Simulation summary

Q: What does the study of a defect (r2SCAN, along one configuration coordinate) give for Se_Br in Sr3SbBr3 (space group Pmma)?
A: The defect Huang-Rhys factor S is 24.2 and the room-temperature linewidth of the acceptor emission band is 0.33 eV.

Q: What does the study of a defect (r2SCAN+rVV10, along one configuration coordinate) give for Sb on Te's site in CdZnTe2 (space group P-4m2)?
A: The defect Huang-Rhys factor S is 12.4 and the room-temperature linewidth of the acceptor emission band is 0.25 eV.

Task: estimate the the study of a defect (r2SCAN, along one configuration coordinate) result for Sb_Te in ordered SiTe1.25Se0.75 (space group I-4c2).
Answer: defect Huang-Rhys factor S 4.3 and room-temperature linewidth of the acceptor emission band 0.24 eV

Task: estimate the the study of a defect (r2SCAN+rVV10, along one configuration coordinate) result for Se_Br in CuAlBr4 (space group P-42c).
Answer: defect Huang-Rhys factor S 6.0

Task: estimate the the study of a defect (r2SCAN+rVV10, along one configuration coordinate) result for P_S in AgCuGaBS4 (space group Pc).
Answer: defect Huang-Rhys factor S 3.4

Q: What does the study of a defect (r2SCAN, along one configuration coordinate) give for Ca_La in weberite-type La3TaO7 (space group Cmcm)?
A: The defect Huang-Rhys factor S is 35.8 and the room-temperature linewidth of the acceptor emission band is 0.77 eV.